Simulation summary

HfSnO4 [Pc] / HSE06 / lattice thermal conductivity along a at 300 K by the Boltzmann equation in HSE06 7.50 W/(m K) / lattice thermal conductivity along b at 300 K by the Boltzmann equation in HSE06 8.55 W/(m K) / lattice thermal conductivity along c at 300 K by the Boltzmann equation in HSE06 5.21 W/(m K) / free path beyond which half of the heat is carried at 300 K by the Boltzmann equation in HSE06 37.8 nm / mean lattice thermal conductivity with one isotope of each element at 300 K by the Boltzmann equation in HSE06 7.09 W/(m K) / share of the heat-carrying phonons' scattering that is by four-phonon collisions at 300 K by the Boltzmann equation in HSE06 4.7 %
YSc3O6 [Ia-3], temperature: 300, mass of: Y, mass: 45.0 / Boltzmann equation in r2SCAN, with Y's mass set to 45 / mean lattice thermal conductivity at 300 K by the Boltzmann equation in r2SCAN, with one element's mass changed 9.80 W/(m K) / lattice thermal conductivity in its best direction at 300 K by the Boltzmann equation in r2SCAN, with one element's mass changed 9.80 W/(m K) / lattice thermal conductivity in its worst direction at 300 K by the Boltzmann equation in r2SCAN, with one element's mass changed 9.80 W/(m K) / ratio of the best direction's lattice thermal conductivity to the worst's at 300 K by the Boltzmann equation in r2SCAN, with one element's mass changed 1.00 / mean lattice thermal conductivity with one isotope of each element at 300 K by the Boltzmann equation in r2SCAN, with one element's mass changed 9.83 W/(m K) / mean width of the phonons, as a share of their frequency, at 300 K by the Boltzmann equation in r2SCAN, with one element's mass changed 1.50 %